Simulation summary

PET-OMat-S+D3(BJ) (machine-learned potential) gives GeSi7C8 (R3m, #160) ([0001] axis strained uniaxially by -2%) a volume of 10.3 Å³ per atom.
Experimentally, Al0.5In0.5N (alloy, wurtzite, P63mc) has an optical gap of 2.56 eV (film, sputtered on sapphire, degenerate n-type 10^20-10^21 cm-3, Burstein-Moss shifted). HSE03 predicts that InAlN2 (P-4m2, #115) (in the GaAlN2 lattice) has a theoretical smallest direct gap of 2.851 eV.
WC gives MnCoAgSn (F-43m, #216) ([111] axis strained uniaxially by -1.6%) a magnetic moment of 1.04 μB per atom.
LDA predicts that MnNi2Au (Pmm2, #25) has a density of states within about 0.2 eV of the Fermi level of 0.991 states/eV per atom, a mean Fermi velocity of 2.296 10⁵ m/s, a spin polarisation near the Fermi level of -46.69 % and a largest spin moment on one atom of 3.588 μB.